{"compound": "V4Zn5", "space_group": "No. 139", "method": "r²SCAN+rVV10", "elongation of the equilibrium shape": 1.07, "flatness of the equilibrium shape": 1, "share of the equilibrium shape on its main form of face [%]": 29, "mean surface energy of the equilibrium shape [J/m²]": 2.09, "formation energy of a 5 nm particle [eV per atom]": 0.137, "sphericity of the equilibrium shape": 0.96}
{"compound": "C15 GdCo2", "method": "r²SCAN", "elongation of the equilibrium shape": 1, "flatness of the equilibrium shape": 1, "share of the equilibrium shape on its main form of face [%]": 41, "mean surface energy of the equilibrium shape [J/m²]": 1.408, "formation energy of a 5 nm particle [eV per atom]": 0.087, "sphericity of the equilibrium shape": 0.97}
{"compound": "LaNiCd", "space_group": "No. 63", "method": "r²SCAN", "elongation of the equilibrium shape": 1.01, "flatness of the equilibrium shape": 1.11, "share of the equilibrium shape on its main form of face [%]": 47, "mean surface energy of the equilibrium shape [J/m²]": 0.87, "formation energy of a 5 nm particle [eV per atom]": -0.176, "sphericity of the equilibrium shape": 0.92}
{"compound": "Sr2Au3Cd5", "space_group": "No. 36", "method": "r²SCAN+rVV10", "elongation of the equilibrium shape": 1.05, "flatness of the equilibrium shape": 1.001, "mean surface energy of the equilibrium shape [J/m²]": 0.86, "formation energy of a 5 nm particle [eV per atom]": -0.295}